| Formula | Symmetry | Method | Remark | Result |
|---|---|---|---|---|
| Sc6RuRh5 | Cmmm | r2SCAN | - | electrons per atom (filled shells, Sc 3d) 1.8; band centre from the Fermi level (filled shells, Sc 3d) -2.44 eV; electrons per atom (filled shells, Ru 4d) 7.6; band centre from the Fermi level (filled shells, Ru 4d) -2.00 eV; electrons per atom (filled shells, Rh 4d) 8.4; band centre from the Fermi level (filled shells, Rh 4d) -2.75 eV |
| InNb2Rh2Sb | I-42d | r2SCAN | - | energy above hull 0.0 meV/atom; cohesive energy 5.32 eV/atom; density 8.91 g/cm³; formation energy with spin-orbit coupling -0.536 eV/atom |
| ThCr2Si2-type TlCo2S2 | I4/mmm | r2SCAN | - | elastic constant (C11) 110 GPa; elastic constant (C12) 27.5 GPa; elastic constant (C13) 34.7 GPa; elastic constant (C33) 75.7 GPa; elastic constant (C44) 19.7 GPa; elastic constant (C66) 30.6 GPa |
| Ta2MnRu | Fm-3m | r2SCAN | - | states at Fermi level with spin-orbit coupling 0.72 per eV per atom; cohesive energy with spin-orbit coupling 6.33 eV/atom |
| Ga2Ni15Y2 | R-3m | r2SCAN | - | plasma frequency 3.04 eV; rms Fermi velocity 2.26 ×10⁵ m/s; resistivity times mean free path 15.3 ×10⁻¹⁶ Ω m²; lowest plasma frequency 2.85 eV; highest plasma frequency 3.39 eV; resistivity times mean free path along best axis 12.1 ×10⁻¹⁶ Ω m² |
| CoMoNi6 | Amm2 | r2SCAN | metallic, and in good metals electrons carry most of the heat | bulk over shear modulus 2.35; longitudinal sound speed 6.14 km/s; transverse sound speed 3.20 km/s; mean sound speed 3.58 km/s; Debye temperature 478 K; minimum lattice thermal conductivity 1.4 W/(m K) |
| C13H15N3O3 | Cc | r2SCAN+rVV10 shifted to the HSE06 gap | - | refractive index at 589 nm (along b) 1.62; refractive index at 589 nm (at 48° from c) 1.86; refractive index at 589 nm (at 35° from a) 2.00 |
| AlFeO4Zn | Imma | r2SCAN+U shifted to the HSE06 gap | - | refractive index at long wavelengths 1.96; electronic permittivity 3.85; refractive index at 589 nm 2.02; birefringence at long wavelengths 0.056; birefringence at 589 nm 0.065; Abbe number 23 |